thermally driven atomic layer deposition of TiSi₂ on TiSi₂(111) (C54 phase, Si termination) with the TiI₄ half-cycle followed by the SiH₄ half-cycle, doses: 10 Pa for 2 s then 100 Pa for 10 s, with 5 s purges
functional: a mean-field microkinetic model on r²SCAN+rVV10//rev-vdW-DF2 (worse than guessing on published processes)
remark: this model missed its lab check; some by-products' volatility is assumed; saturation is unsure, as dense layers rebuild the surface; no growth of TiSi2; that may be false, as this functional puts deposition too far uphill
net number of Si atoms deposited per unit area per cycle at 100 °C: 0.00 atoms/nm²
net number of Ti atoms deposited per unit area per cycle at 100 °C: 0.00 atoms/nm²
net number of Si atoms deposited per unit area per cycle at 200 °C: 0.00 atoms/nm²
net number of Ti atoms deposited per unit area per cycle at 200 °C: 0.00 atoms/nm²
net number of Si atoms deposited per unit area per cycle at 300 °C: 0.00 atoms/nm²
net number of Ti atoms deposited per unit area per cycle at 300 °C: 0.00 atoms/nm²

thermal ALD of TaSi₂ on Si-terminated TaSi₂(101̄2) using TaBr₅ and then SiH₃Cl, doses: 10 Pa for 2 s then 100 Pa for 10 s, with 5 s purges
functional: a mean-field microkinetic model on RPBE//rev-vdW-DF2 (worse than guessing on published processes)
remark: this model missed its lab check; some by-products' volatility is assumed; saturation is unsure, as dense layers rebuild the surface; no growth of TaSi2; that may be false, as this functional puts deposition too far uphill
net number of Si atoms deposited per unit area per cycle at 100 °C: 0.00 atoms/nm²
net number of Ta atoms deposited per unit area per cycle at 100 °C: 0.00 atoms/nm²
net number of Si atoms deposited per unit area per cycle at 200 °C: 0.00 atoms/nm²
net number of Ta atoms deposited per unit area per cycle at 200 °C: 0.00 atoms/nm²
net number of Si atoms deposited per unit area per cycle at 300 °C: 0.081 atoms/nm²
net number of Ta atoms deposited per unit area per cycle at 300 °C: 0.040 atoms/nm²

three-step thermal ALD of WSi₂ with WO₂Cl₂, SiHCl₃ and H₂ pulses, in that order, on Si-terminated tetragonal WSi₂(112), doses: 10 Pa for 2 s then 100 Pa for 10 s then 100 Pa for 10 s, with 5 s purges
functional: a mean-field microkinetic model on RPBE//rev-vdW-DF2 (worse than guessing on published processes)
remark: this model missed its lab check; some by-products' volatility is assumed; saturation is unsure, as dense layers rebuild the surface; no growth of WSi2, with solid SiO2 favoured; that may be false, as this functional puts deposition too far uphill
net number of Si atoms deposited per unit area per cycle at 200 °C: 0.00 atoms/nm²
net number of W atoms deposited per unit area per cycle at 200 °C: 0.00 atoms/nm²
net number of Si atoms deposited per unit area per cycle at 300 °C: 0.00 atoms/nm²
net number of W atoms deposited per unit area per cycle at 300 °C: 0.00 atoms/nm²